Task: estimate the DFT (r2SCAN) result for tetragonal HgV2O4 (No. 88).
Answer: net magnetization 0.57 μ_B/atom

Task: estimate the DFT (PBE) result for tetragonal BaRh2P2 (No. 139).
Answer: ρ0λ along c 17.00 10⁻¹⁶ Ω m²

Task: estimate the PET-OMat-S (machine-learned potential) result for tetragonal WNb3 (No. 123).
Answer: minimum optical phonon frequency ω_min at the Γ point (imaginary modes negative) 133.8 cm-1

Q: What does DFT (PBEsol) give for trigonal AuCuSnBi (No. 156)?
A: The density of states within about 0.2 eV of the Fermi energy is 0.435 states/eV per atom, the ħω_p (directional average) is 7.496 eV, the ωp (basal plane) is 7.909 eV, the intraband plasma energy for polarisation parallel to the c axis is 6.593 eV, the direction-averaged ρλ is 9.726 10⁻¹⁶ Ω m² and the ab-plane ρ × λ is 8.853 10⁻¹⁶ Ω m².

Q: What does DFT (PBEsol) give for monoclinic PtPdGeSi (No. 6) (uniaxial strain ∥ [100]: +0.8%)?
A: The V/N is 15.4 Å3/atom.

Task: estimate the DFT (PBE) result for Ni3Sn3Sb (Cm).
Answer: d_min(Sn–first shell) 2.553 Å and d_max from Sn to its first coordination shell 3.008 Å

Task: estimate the PET-OMat-S (machine-learned potential) result for monoclinic Ti2IrPdSi4 (No. 6).
Answer: ΔEf -0.51 eV per atom

Q: What does DFT (PBE) give for orthorhombic TiSi (No. 65) (uniaxial strain ∥ [001]: +0.8%)?
A: The density of states within about 0.2 eV of the Fermi energy is 0.590 states/eV per atom, the ΔE vs. the undeformed cell is 0.522 meV per atom and the uniaxial stress (+ tensile, − compressive) is 1.267 GPa.

Q: What does DFT (r2SCAN) give for a freestanding sheet of TiSnS4 (biaxial in-plane strain ε = +4.8%)?
A: The EA is 6.44 eV.

Q: What does DFT (PBE) give for Sn4SSeTe2 (P2/m) (-3% biaxial strain in the (001) plane)?
A: The d_max from Sn to its first coordination shell is 3.171 Å and the relative change in the (001) interplanar spacing is 3.247 %.

Task: estimate the PET-OMAD-S (machine-learned potential) result for Sc2TaBiN4 (P-6m2) (+3% uniaxial strain along [1-100]).
Answer: V/N 12.2 Å3/atom

Task: estimate the rev-vdW-DF2 result for orthorhombic GeSn2ZnO4 (No. 44) (pressure: 3 GPa).
Answer: computed band-gap energy 1.18 eV